Simulation summary

Measurements on AlN (wurtzite, P63mc) find a band gap of 6.2 eV (298 K). With HSE06+D3(BJ), we obtain for B1 AlN a computed band gap of 6.0 eV.
With SevenNet-l3i5+D3(BJ) (machine-learned potential), we obtain for ScCu2InO4 (P-3m1) a bulk modulus of 135 GPa.
With GGA-PBEsol, we obtain for TaWMo2P4 (Pmm2) a formation energy per atom of -0.8 eV per atom.
With r²SCAN+SOC, we obtain for a (11-20)-oriented surface of hcp Re (6.9 Å slab) (remark: doubtful: it includes the strain energy of another functional's geometry) a surface formation energy of 3.4 J/m².
With GGA-PBE, we obtain for a (110)-oriented surface of Fe2CoNi intermetallic (P4/mmm, #123) (4.1 Å slab) (remark: doubtful) a spin polarization near the Fermi level of -62.02 %.
Calculations on a neutral Ge vacancy defect (Vac_Ge) in antifluorite Mg2Ge (in the magnesium-rich limit, using a cell of 24 atoms) with GGA-PBEsol (remark: doubtful) yield an energy of formation of 1.5 eV.
Experiment gives InSb (cubic, F-43m) an electron affinity of 4.59 eV. With r²SCAN, we obtain for a (001)-oriented surface of indium antimonide InSb (Pa-3, #205) (4.0 Å slab) an electron affinity (EA) of 3.7 eV.
With PET-OMAD-S (machine-learned potential), we obtain for a neutral Hf vacancy defect (Vac_Hf) in B1 HfN (in the hafnium-rich limit, using a cell of 32 atoms) an energy of formation of 2.2 eV.
With HSE, we obtain for the titanium ruthenium oxide TiRuO3 (R3c, #161) a computed band gap of 1.3 eV.
With RPBE, we obtain for a (100)-oriented surface of niobium tungsten oxide NbWO4 (I-4m2, #119) (4.0 Å slab) a work function Φ of 3.6 eV.
Calculations on a (100)-oriented surface of CsCNO (Pnma, #62) (7.8 Å slab) with GGA-PBEsol yield a computed minimum direct band gap of 4.417 eV.
With GGA-PBE, we obtain for a (001)-oriented slab of LiAg intermetallic (approximately 9 Å thick) a work function Φ of 3.3 eV.
With RPBE, we obtain for a (010)-oriented surface of zirconium phosphide ZrP2 (Pnma, #62) (7.0 Å slab) (remark: doubtful) an electronic DOS in a window of about ±0.2 eV centered on the Fermi energy of 0.269 states/eV per atom.
Calculations on a neutral H interstitial (H_i) in KSrNbPO6 (F-43m, #216) (cell size N_atoms = 40) with r²SCAN yield a maximum displacement of a host atom from its unrelaxed position of 0.378 Å.
Calculations on a neutral Li vacancy defect (Vac_Li) in lithium platinum osmium oxide Li2PtOsO6 (R-3, #148) (40-atom supercell, referenced to the pure elements) with GGA-PBEsol (remark: doubtful: it includes the strain energy of another functional's geometry) yield an energy of formation of 3.5 eV.
With vdW-DF-cx, we obtain for a (010)-oriented surface of titanium silicide TiSi (Cmmm, #65) (10.5 Å slab) an electronic DOS in a window of about ±0.2 eV centered on the Fermi energy of 0.704 states/eV per atom.
With rev-vdW-DF2, we obtain for ScGe2SbTe5 (P3m1, #156) a computed widest band gap in the vicinity of the Fermi level of 0.400 eV and a computed energy gap between occupied and unoccupied states of 0.400 eV.
With GGA-PBEsol, we obtain for the indium gallium aluminum arsenide InGa2Al2As5 (I-4m2, #119) (remark: without LO-TO splitting) a highest Γ-point phonon frequency of 374 cm^-1.
With HSE06+D3(BJ), we obtain for substitutional C on the P site (C_P) in B6P (R-3m, #166) (substituted fraction x = 1/4) (remark: doubtful) a total magnetization of the cell of 0.250 μ_B and a maximum local spin moment of 0.013 μ_B.
With r²SCAN, we obtain for a neutral Sb-on-As antisite (next to 3 Ga and 1 In) in InGa3As2Sb2 (P3m1) (under +1.6% of biaxial strain in the (0001) plane, 32-atom cell) a computed energy gap between occupied and unoccupied states of 0.000 eV.
Calculations on a (110)-oriented surface of zinc-blende InN (7.1 Å slab) with PBE+D4 yield an E_vac − E_VBM of 5.3 eV.
Calculations on YInSi2O7 (C2, #5) with revPBE (remark: doubtful: it includes the strain energy of another functional's geometry) yield an E_mix (ref. In2Si2O7 and Y2Si2O7, both C2/m) of 4.954 meV atom⁻¹.
Calculations on a neutral native Sn interstitial (Sn_i) in tantalum tin selenide TaSnSe4 (P-3m1, #164) (24-atom supercell, referenced to the pure elements) with optB88-vdW (remark: doubtful: it includes the strain energy of another functional's geometry) yield an energy of formation of 1.4 eV.
With SCAN, we obtain for the tantalum niobium nitride TaNbN (P31m, #157) an electronic DOS in a window of about ±0.4 eV centered on the Fermi energy of 0.379 states/eV per atom.
With r²SCAN+D4, we obtain for a neutral native Se interstitial (Se_i) in β-InSe (P63/mmc, #194) ((0001) biaxial strain ε = -4.5%, 32-atom cell, In-rich limit) (remark: doubtful: it includes the strain energy of another functional's geometry) an energy of formation of 1.6 eV.
With GGA-PBEsol, we obtain for Li4H8O4I3Cl (Pm, #6) a conduction-band effective mass of 0.34 mₑ.
With GGA-PBEsol, we obtain for Y3Sb2As (Immm, #71) (remark: doubtful: it includes the strain energy of another functional's geometry) a formation energy per atom of -1.3 eV per atom.
Calculations on a neutral native B interstitial (B_i) in titanium rhenium boride Ti2ReB2 (P4/mbm, #127) (30-atom supercell, referenced to the pure elements) with r²SCAN (remark: doubtful: it includes the strain energy of another functional's geometry) yield an energy of formation of 2.7 eV.
With GGA-PBEsol, we obtain for Br substituting for Te (site 1 of 2) in a sheet of WTe2 (12.5% Br) (remark: doubtful) a work function Φ of 4.5 eV.
In the lab, bulk Ta2CAl (211 MAX phase, P63/mmc) shows a band gap of 0 eV (a metal, no gap). Calculations on a (11-20)-oriented surface of Ta2CAl (R-3m, #166) (4.6 Å slab) with GGA-PBEsol yield a computed band gap of 0.0 eV.
With vdW-DF, we obtain for a neutral Zn vacancy defect (Vac_Zn) (site 2 of 3) in magnesium zinc oxide MgZnO2 (Pm, #6) (cell size N_atoms = 24) a total magnetization of the cell of 2 μ_B and a maximum local spin moment of 0.505 μ_B.
With r²SCAN, we obtain for Cd2SeTe (P3m1, #156) a formation energy per atom of -0.6 eV per atom.